Relaxed structures from a DFT study of the reaction O-H* + SiCl4 → O-SiCl3* + HCl (first ligand exchange) on hydroxylated wurtzite ZnO(0001), with 5.6 bridging OH per nm²

They can include metastable forms, forms that only their symmetry keeps from distorting, and reference structures, such as a clean host or a free molecule. Many lattices were held, and may come from another functional. Learned potentials proposed many of the starting structures, and made any amorphous part.

A slab (3 Cl, 11 H, 54 O, 1 Si and 48 Zn atoms), relaxed in r2SCAN+rVV10 with the first 54 atoms held:
117
Lattice="11.174 0 0 -5.587 9.677 0 0 0 27.5" pbc="T T F"
H 0.863 1.576 6
H 6.45 1.576 6
H 0.863 4.802 6
H 6.45 4.801 6
H 0.863 8.027 6
H 6.45 8.027 6
O 0.86 1.577 6.964
O 6.447 1.577 6.964
O 3.672 3.197 6.997
O 9.259 3.197 6.997
O 0.86 4.803 6.964
O 6.447 4.803 6.964
O -1.915 6.423 6.997
O 3.672 6.423 6.997
O 0.86 8.028 6.964
O 6.447 8.029 6.964
O -1.915 9.648 6.997
O 3.672 9.649 6.997
Zn 4.475 1.585 7.592
Zn 10.062 1.585 7.592
Zn 1.898 3.19 7.625
Zn 7.486 3.19 7.625
Zn -1.112 4.81 7.592
Zn 4.475 4.81 7.592
Zn -3.689 6.416 7.625
Zn 1.899 6.416 7.625
Zn -1.112 8.036 7.592
Zn 4.475 8.036 7.592
Zn -3.689 9.642 7.625
Zn 1.898 9.642 7.625
O 4.606 1.587 9.586
O 10.193 1.587 9.586
O 1.751 3.179 9.559
O 7.339 3.179 9.559
O -0.981 4.812 9.586
O 4.606 4.812 9.586
O 1.752 6.405 9.559
O 7.339 6.405 9.559
O -0.981 8.038 9.586
O 4.606 8.038 9.586
O -3.836 9.63 9.559
O 1.751 9.63 9.559
Zn 3.638 3.2 10.166
Zn 9.225 3.2 10.166
Zn -1.949 6.425 10.166
Zn 3.638 6.425 10.166
Zn -1.949 9.651 10.166
Zn 3.638 9.651 10.166
Zn 0.864 1.565 10.272
Zn 6.451 1.565 10.272
Zn 0.864 4.791 10.272
Zn 6.451 4.79 10.272
Zn 0.864 8.016 10.272
Zn 6.451 8.016 10.272
O 3.604 3.185 12.127
O 9.174 3.196 12.13
O -2.012 6.418 12.127
O 3.564 6.417 12.146
O -1.999 9.639 12.13
O 3.605 9.648 12.128
O 0.891 1.556 12.227
O 6.479 1.593 12.227
O 0.898 4.798 12.246
O 6.461 4.795 12.228
O 0.897 8.028 12.246
O 6.461 8.031 12.227
Zn 4.566 1.57 12.697
Zn 10.152 1.588 12.697
Zn -1.031 4.809 12.677
Zn 4.553 4.808 12.708
Zn -1.031 8.027 12.68
Zn 4.554 8.024 12.708
Zn 1.801 3.159 12.926
Zn 7.345 6.413 12.946
Zn 1.802 9.667 12.926
Zn 7.376 3.203 12.977
Zn 1.771 6.414 12.989
Zn -3.798 9.625 12.975
O 4.559 1.532 14.625
O 10.148 1.62 14.624
O -1.026 4.837 14.609
O 4.498 4.805 14.635
O -1.024 7.993 14.611
O 4.501 8.022 14.636
O 7.43 0.026 14.926
O 1.84 3.118 14.927
O 7.328 6.408 14.931
O 7.405 3.216 14.977
O -3.768 9.603 14.976
O 1.718 6.412 15.088
Zn 3.746 3.153 15.323
Zn -1.941 6.415 15.277
Zn 3.749 9.675 15.321
Zn -1.855 3.228 15.354
Zn 3.687 6.414 15.369
Zn -1.856 9.6 15.354
Zn 0.725 4.69 15.464
Zn 0.727 8.134 15.467
Zn 0.709 1.538 15.584
Zn 6.294 1.603 15.586
Zn 6.25 4.808 15.625
Zn 6.254 8.007 15.624
O 5.293 3.159 16.705
O -0.23 3.264 16.684
O 5.25 6.411 16.72
O -0.227 9.57 16.683
O 5.296 9.669 16.704
O -1.04 6.419 17.07
H -0.365 3.418 17.624
H -0.356 9.433 17.627
H 10.767 0.007 17.659
H 5.18 3.154 17.661
H 5.203 6.413 17.681
Cl 7.937 4.773 18.342
Si -1.98 6.424 18.314
Cl -3.243 8.071 18.327
Cl -1 6.437 20.105

A slab (3 Cl, 11 H, 54 O, 1 Si and 48 Zn atoms), relaxed in r2SCAN+rVV10 with the first 54 atoms held:
117
Lattice="11.174 0 0 -5.587 9.677 0 0 0 27.5" pbc="T T F"
H 0.863 1.576 6
H 6.45 1.576 6
H 0.863 4.802 6
H 6.45 4.801 6
H 0.863 8.027 6
H 6.45 8.027 6
O 0.86 1.577 6.964
O 6.447 1.577 6.964
O 3.672 3.197 6.997
O 9.259 3.197 6.997
O 0.86 4.803 6.964
O 6.447 4.803 6.964
O -1.915 6.423 6.997
O 3.672 6.423 6.997
O 0.86 8.028 6.964
O 6.447 8.029 6.964
O -1.915 9.648 6.997
O 3.672 9.649 6.997
Zn 4.475 1.585 7.592
Zn 10.062 1.585 7.592
Zn 1.898 3.19 7.625
Zn 7.486 3.19 7.625
Zn -1.112 4.81 7.592
Zn 4.475 4.81 7.592
Zn -3.689 6.416 7.625
Zn 1.899 6.416 7.625
Zn -1.112 8.036 7.592
Zn 4.475 8.036 7.592
Zn -3.689 9.642 7.625
Zn 1.898 9.642 7.625
O 4.606 1.587 9.586
O 10.193 1.587 9.586
O 1.751 3.179 9.559
O 7.339 3.179 9.559
O -0.981 4.812 9.586
O 4.606 4.812 9.586
O 1.752 6.405 9.559
O 7.339 6.405 9.559
O -0.981 8.038 9.586
O 4.606 8.038 9.586
O -3.836 9.63 9.559
O 1.751 9.63 9.559
Zn 3.638 3.2 10.166
Zn 9.225 3.2 10.166
Zn -1.949 6.425 10.166
Zn 3.638 6.425 10.166
Zn -1.949 9.651 10.166
Zn 3.638 9.651 10.166
Zn 0.864 1.565 10.272
Zn 6.451 1.565 10.272
Zn 0.864 4.791 10.272
Zn 6.451 4.79 10.272
Zn 0.864 8.016 10.272
Zn 6.451 8.016 10.272
O 3.593 3.19 12.125
O 9.17 3.191 12.129
O -2.013 6.42 12.132
O 3.566 6.416 12.136
O -1.997 9.632 12.134
O 3.601 9.641 12.124
O 0.894 1.56 12.227
O 6.479 1.591 12.226
O 0.886 4.798 12.239
O 6.467 4.802 12.234
O 0.888 8.029 12.245
O 6.467 8.026 12.234
Zn 4.562 1.575 12.679
Zn 10.152 1.582 12.683
Zn -1.038 4.806 12.678
Zn 4.552 4.809 12.696
Zn -1.033 8.021 12.704
Zn 4.555 8.02 12.701
Zn 1.79 3.171 12.938
Zn 1.799 9.661 12.927
Zn 7.372 3.2 12.974
Zn 1.772 6.411 12.978
Zn 7.355 6.415 12.968
Zn -3.799 9.629 12.973
O 4.547 1.558 14.605
O 10.143 1.59 14.609
O -1.057 4.817 14.607
O 4.506 4.813 14.623
O -1.032 7.991 14.644
O 4.508 8.014 14.628
O 7.425 0.015 14.926
O 1.823 3.153 14.936
O 7.394 3.207 14.981
O 1.738 6.409 15.031
O 7.358 6.413 14.976
O -3.772 9.617 14.98
Zn 3.729 3.171 15.315
Zn 9.311 3.194 15.332
Zn -1.909 6.402 15.329
Zn -1.858 9.626 15.336
Zn 3.742 9.657 15.324
Zn 3.684 6.413 15.369
Zn 0.687 4.729 15.506
Zn 0.744 8.116 15.473
Zn 0.697 1.558 15.588
Zn 6.275 1.595 15.585
Zn 6.241 4.804 15.601
Zn 6.247 8.018 15.606
O -0.259 3.199 16.671
O 5.282 3.182 16.704
O 5.258 6.409 16.728
O -0.254 9.627 16.667
O 5.297 9.64 16.707
O -0.605 6.273 16.927
H -0.348 3.339 17.62
H -0.364 9.589 17.623
H 5.151 3.18 17.657
H 5.125 6.411 17.681
H 5.17 9.657 17.66
Si -0.139 6.588 18.384
Cl 1.773 7.391 18.384
Cl -1.335 7.924 19.385
Cl -0.027 4.932 19.599

A slab (3 Cl, 11 H, 54 O, 1 Si and 48 Zn atoms), relaxed in r2SCAN+rVV10 with the first 54 atoms held:
117
Lattice="11.174 0 0 -5.587 9.677 0 0 0 27.5" pbc="T T F"
H 0.863 1.576 6
H 6.45 1.576 6
H 0.863 4.802 6
H 6.45 4.802 6
H 0.863 8.027 6
H 6.45 8.027 6
O 0.86 1.577 6.964
O 6.447 1.577 6.964
O 3.672 3.197 6.997
O 9.259 3.197 6.997
O 0.86 4.803 6.964
O 6.447 4.803 6.964
O -1.915 6.423 6.997
O 3.672 6.423 6.997
O 0.86 8.028 6.964
O 6.447 8.029 6.964
O -1.915 9.648 6.997
O 3.672 9.648 6.997
Zn 4.475 1.585 7.592
Zn 10.062 1.585 7.592
Zn 1.898 3.19 7.626
Zn 7.486 3.19 7.626
Zn -1.112 4.81 7.592
Zn 4.475 4.81 7.592
Zn -3.688 6.416 7.626
Zn 1.898 6.416 7.626
Zn -1.112 8.036 7.592
Zn 4.475 8.036 7.592
Zn -3.688 9.642 7.626
Zn 1.898 9.642 7.626
O 4.606 1.587 9.586
O 10.193 1.587 9.586
O 1.752 3.179 9.559
O 7.339 3.179 9.559
O -0.981 4.812 9.586
O 4.606 4.812 9.586
O 1.752 6.405 9.559
O 7.339 6.405 9.559
O -0.981 8.038 9.586
O 4.606 8.038 9.586
O -3.836 9.63 9.559
O 1.752 9.63 9.559
Zn 3.638 3.2 10.166
Zn 9.225 3.2 10.166
Zn -1.949 6.425 10.166
Zn 3.638 6.425 10.166
Zn -1.949 9.651 10.166
Zn 3.638 9.651 10.166
Zn 0.864 1.565 10.272
Zn 6.451 1.565 10.272
Zn 0.864 4.791 10.272
Zn 6.451 4.79 10.272
Zn 0.864 8.016 10.272
Zn 6.451 8.016 10.272
O 3.606 3.177 12.126
O 9.186 3.216 12.14
O -2.005 6.418 12.127
O 3.573 6.418 12.138
O -1.986 9.621 12.14
O 3.607 9.66 12.126
O 0.895 1.554 12.227
O 6.482 1.6 12.227
O 0.891 4.795 12.249
O 6.455 4.782 12.217
O 0.889 8.036 12.25
O 6.455 8.047 12.218
Zn 4.569 1.562 12.699
Zn 10.156 1.599 12.698
Zn -1.029 4.827 12.729
Zn 4.55 4.804 12.703
Zn -1.031 8.009 12.73
Zn 4.551 8.033 12.702
Zn 1.804 3.158 12.919
Zn 7.338 6.415 12.897
Zn 1.805 9.673 12.917
Zn 7.383 3.206 12.978
Zn 1.777 6.417 12.968
Zn -3.791 9.626 12.978
O 4.567 1.518 14.628
O 10.154 1.636 14.626
O 4.484 4.795 14.628
O 4.483 8.037 14.628
O -1.019 4.892 14.674
O -1.021 7.937 14.677
O 7.251 6.414 14.849
O 7.434 0.043 14.92
O 1.848 3.11 14.921
O 7.421 3.228 14.981
O 1.741 6.416 15.028
O -3.752 9.6 14.981
Zn 9.34 0.015 15.322
Zn 3.752 3.14 15.322
Zn -2.045 6.414 15.347
Zn -1.838 3.248 15.367
Zn 3.697 6.416 15.358
Zn 0.768 8.142 15.449
Zn -1.838 9.583 15.366
Zn 0.766 4.688 15.451
Zn 0.713 1.539 15.591
Zn 6.301 1.613 15.591
Zn 6.244 4.82 15.589
Zn 6.243 8.008 15.588
O 5.31 3.166 16.698
O -0.218 3.264 16.689
O 5.259 6.416 16.714
O -0.219 9.563 16.691
O 5.31 9.665 16.698
O -2.135 6.376 17.288
H -0.331 3.38 17.64
H -0.33 9.444 17.641
H 10.785 0.005 17.653
H 5.199 3.152 17.653
H 5.185 6.416 17.673
Cl 0.827 6.403 18.044
Si -1.207 6.376 18.53
Cl -1.421 4.716 19.722
Cl -1.457 8.012 19.746

A slab (3 Cl, 11 H, 54 O, 1 Si and 48 Zn atoms), relaxed in r2SCAN+rVV10 with the first 54 atoms held:
117
Lattice="11.174 0 0 -5.587 9.677 0 0 0 27.5" pbc="T T F"
H 0.863 1.576 6
H 6.45 1.576 6
H 0.863 4.802 6
H 6.45 4.801 6
H 0.863 8.027 6
H 6.45 8.027 6
O 0.86 1.577 6.964
O 6.447 1.577 6.964
O 3.672 3.197 6.997
O 9.259 3.197 6.997
O 0.86 4.803 6.964
O 6.447 4.803 6.964
O -1.915 6.423 6.997
O 3.672 6.423 6.997
O 0.86 8.028 6.964
O 6.447 8.029 6.964
O -1.915 9.648 6.997
O 3.672 9.649 6.997
Zn 4.475 1.585 7.592
Zn 10.062 1.585 7.592
Zn 1.898 3.19 7.625
Zn 7.486 3.19 7.625
Zn -1.112 4.81 7.592
Zn 4.475 4.81 7.592
Zn -3.689 6.416 7.625
Zn 1.899 6.416 7.625
Zn -1.112 8.036 7.592
Zn 4.475 8.036 7.592
Zn -3.689 9.642 7.625
Zn 1.898 9.642 7.625
O 4.606 1.587 9.586
O 10.193 1.587 9.586
O 1.751 3.179 9.559
O 7.339 3.179 9.559
O -0.981 4.812 9.586
O 4.606 4.812 9.586
O 1.752 6.405 9.559
O 7.339 6.405 9.559
O -0.981 8.038 9.586
O 4.606 8.038 9.586
O -3.836 9.63 9.559
O 1.751 9.63 9.559
Zn 3.638 3.2 10.166
Zn 9.225 3.2 10.166
Zn -1.949 6.425 10.166
Zn 3.638 6.425 10.166
Zn -1.949 9.651 10.166
Zn 3.638 9.651 10.166
Zn 0.864 1.565 10.272
Zn 6.451 1.565 10.272
Zn 0.864 4.791 10.272
Zn 6.451 4.79 10.272
Zn 0.864 8.016 10.272
Zn 6.451 8.016 10.272
O 3.579 3.181 12.126
O 9.176 3.204 12.14
O 3.599 6.419 12.122
O -1.998 9.632 12.139
O 3.578 9.656 12.127
O 0.888 1.565 12.233
O 6.477 1.583 12.233
O 0.889 4.794 12.233
O 6.457 4.775 12.222
O -2.003 6.417 12.161
O 0.89 8.036 12.233
O 6.458 8.052 12.222
Zn 4.561 1.578 12.692
Zn 10.147 1.581 12.697
Zn -1.012 4.792 12.707
Zn 4.541 4.793 12.696
Zn -1.011 8.043 12.704
Zn 4.542 8.044 12.696
Zn 1.795 6.415 12.938
Zn 7.302 6.414 12.888
Zn 1.783 3.174 12.962
Zn 7.375 3.186 12.985
Zn -3.799 9.64 12.984
Zn 1.785 9.652 12.97
O 4.543 1.559 14.618
O 10.129 1.598 14.621
O 4.519 4.787 14.619
O 4.52 8.052 14.619
O -1.016 4.843 14.674
O -1.017 7.992 14.67
O 1.828 6.421 14.915
O 7.296 6.416 14.896
O 1.804 3.169 14.964
O 7.409 3.209 14.989
Zn -1.994 6.417 15.028
O -3.767 9.626 14.988
O 1.803 9.666 14.972
Zn 3.715 3.17 15.338
Zn 3.735 6.42 15.329
Zn 3.715 9.665 15.346
Zn 9.319 3.202 15.375
Zn -1.858 9.632 15.372
Zn 0.683 1.58 15.605
Zn 6.268 1.582 15.606
Zn 0.75 4.805 15.58
Zn 6.243 4.79 15.598
Zn 0.742 8.038 15.586
Zn 6.243 8.046 15.602
O -0.296 3.208 16.714
O 5.294 3.168 16.711
O 5.32 6.419 16.697
O -0.306 9.626 16.716
O 5.293 9.665 16.715
O 0.232 6.42 17.03
H 5.12 6.42 17.639
H -0.39 3.243 17.671
H 5.167 3.177 17.665
H -0.407 9.588 17.672
H 5.165 9.651 17.669
Cl 2.464 4.787 18.27
Si 1.183 6.419 18.276
Cl 2.455 8.057 18.279
Cl 0.24 6.411 20.084
